Simulation summary

[r2SCAN meta-GGA] vacancy-ordered double perovskite K2SnBr6 (Fm-3m), same cell size and shape as K2SeBr6 (remark: doubtful): hole mass (harmonic mean over directions) = 1.046 m_e
[rev-vdW-DF2] Cd1 O2 Pb1 (P4mm), at 1 gigapascals (remark: doubtful): hole mass (harmonic mean over directions) = 0.664 m_e
[DFT-LDA] Mo2 S1 Te7 W2 (Pm): hole mass (harmonic mean over directions) = 2.483 m_e
[DFT-LDA] CaC2-type BaO2: hole mass (harmonic mean over directions) = 2.787 m_e